First-principles data

| Crystal | Space group | System | Theory | Remark | Result |
|---|---|---|---|---|---|
| V3Cr2Co | P4/mmm | - | r2SCAN+SOC | - | magnetic anisotropy constant -0.15 MJ/m³; magnetic anisotropy energy -0.011 meV per magnetic atom |
| Cu2MgSnTe4 | I-42m | tin-on-magnesium antisite defect (Sn_Mg) | HSE06 hybrid DFT | further charges may be stable | transition level above valence band (+2/+1) 0.20 eV; transition level below conduction band (+2/+1) 0.73 eV; transition level above valence band (+1/0) 0.44 eV; transition level below conduction band (+1/0) 0.49 eV |
| Y2Ni3IrP4 | P-4m2 | - | r2SCAN meta-GGA | - | field gradient Vzz (Ir) -15.4 ×10²¹ V/m²; field gradient's asymmetry (Ir) 0.00; quadrupole coupling size (Ir) 303 MHz; highest NQR line (Ir) 151 MHz |
| SrIrGe | P4/nmm | - | r2SCAN+rVV10 | - | states at the Fermi level per eV per atom of its element (Sr 4d) 0.48; states at the Fermi level per eV per atom of its element (Ir 5d) 0.28; states at the Fermi level per eV per atom of its element (Ge 4s) 0.040; states at the Fermi level per eV per atom of its element (Ge 4p) 0.22 |
| Y2Rh3IrP4 | P-4m2 | - | r2SCAN meta-GGA | - | field gradient's asymmetry (Y) 0.10; field gradient Vzz (Ir) -18.5 ×10²¹ V/m²; field gradient's asymmetry (Ir) 0.00; quadrupole coupling size (Ir) 364 MHz; highest NQR line (Ir) 182 MHz |
| BaFe2O4 | Cmc21 | - | r2SCAN meta-GGA | - | magnon bandwidth 170 meV; fastest magnon speed 49 km/s; slowest magnon speed 36 km/s |
| CaHgSn | P63/mmc | - | r2SCAN meta-GGA | - | quadrupole coupling size (Hg) 344 MHz; highest NQR line (Hg) 172 MHz |
| HfCrIn5 | P4/mmm | - | r2SCAN+SOC | - | magnetic anisotropy constant -0.13 MJ/m³; magnetic anisotropy energy -0.13 meV per magnetic atom |
| Zr5Al3C(0001) [P63/mcm]/Na2Se(111) [Fm-3m] interface | - | - | r2SCAN+rVV10 | - | interface dipole 1.20 eV |
| Bi2TeI | R-3m | n-type conduction | HSE06+SOC | - | Seebeck coefficient at 300 K (doping 1e+18 per cm³) 9 μV/K; Seebeck coefficient at 300 K (doping 1e+19 per cm³) 4 μV/K |
| MnZrSe4 | C2/m | - | r2SCAN+SOC | - | magnetic anisotropy constant 0.038 MJ/m³; magnetic anisotropy energy 0.033 meV per magnetic atom |
| BaRhIrGa2 | P4/nmm | - | r2SCAN meta-GGA | - | field gradient Vzz (Ir) -10.4 ×10²¹ V/m²; field gradient's asymmetry (Ir) 0.00; quadrupole coupling size (Ir) 204 MHz; highest NQR line (Ir) 102 MHz |